DFT results

Compound; Symmetry; Functional; Calculated least direct gap [eV]; Calculated band gap with spin-orbit coupling [eV]
Rb2TiSeS2; P-1; HSE06; 2.38; 2.34